Simulation summary

Q: What does r²SCAN+rVV10 give for KAg₂Zn₂Cl₇ (space group R32)?
A: The closest Zn–Cl contact distance is 2.25 Å, the closest Ag–Cl contact distance is 2.49 Å and the closest K–Cl contact distance is 3.06 Å.

Q: What does r2SCAN meta-GGA give for Nb₂Mn₃Ge (space group R-3m)?
A: The dNN(Mn–Mn) is 2.48 Å, the closest Mn–Ge contact distance is 2.52 Å and the closest Nb–Ge contact distance is 2.91 Å.

Q: What does r²SCAN+rVV10 give for C₁₅H₁₄N₂O (space group P2₁)?
A: The closest H–N contact distance is 1.01 Å, the closest C–H contact distance is 1.08 Å, the closest C–O contact distance is 1.24 Å, the closest C–N contact distance is 1.34 Å and the dNN(C–C) is 1.39 Å.

Q: What does r2SCAN meta-GGA give for EuRh₂Si₂ (space group I4/mmm)?
A: The closest Rh–Si contact distance is 2.39 Å and the closest Eu–Si contact distance is 3.18 Å.

Q: What does r2SCAN meta-GGA give for MgAg₂Au₃ (space group Cmmm)?
A: The closest Mg–Au contact distance is 2.82 Å and the closest Ag–Au contact distance is 2.85 Å.

Q: What does r²SCAN+U give for LiU₂O₆ (space group Pnn2)?
A: The closest Li–O contact distance is 2.06 Å and the closest U–O contact distance is 2.07 Å.

Task: estimate the r²SCAN+U result for Rb2Ni2TeO6 (space group C2/m).
Answer: closest Te–O contact distance 1.95 Å, closest Ni–O contact distance 2.10 Å and closest Rb–O contact distance 2.78 Å

Task: estimate the r²SCAN+U+rVV10 result for MoS₂Cl₃ (space group P2₁/c).
Answer: dNN(S–S) 1.99 Å and closest Mo–Cl contact distance 2.38 Å